Simulation summary

formula & case & functional & mean length of the Al atom's bonds to the host (in the top atomic layer) [Å] & mean length of the Al atom's bonds to the host (in the second atomic layer) [Å] & mean length of the Al atom's bonds to the host (in the third atomic layer (between the dimer rows)) [Å] & mean length of the Al atom's bonds to the host (in the third atomic layer (under a dimer row)) [Å] & mean length of the Al atom's bonds to the host (in the fourth atomic layer (between the dimer rows)) [Å] & mean length of the Al atom's bonds to the host (in the fourth atomic layer (under a dimer row)) [Å] \\
\hline
Cl-covered Si(001)-2×1 & neutral Al atom on Si's site, 2.36 nm² cell & r2SCAN+rVV10 & 2.52 & 2.46 & 2.45 & 2.43 & 2.44 & 2.41 \\